| crystal | case | theory | remark | energy of the transition state less that on the clean surface, both relative to the gas [eV] |
|---|---|---|---|---|
| dissociation of adsorbed CH3OH into adsorbed CH3O and H on (CH3)3CN-precovered Mo(321) (3.0 (CH3)3CN per nm²) | 1.67 nm² of surface per periodic cell | RPBE//rev-vdW-DF2 | the layer has a lower arrangement that the search missed; the search may have missed a lower arrangement of the layer; the clean surface's cell may differ in width | 0.46 |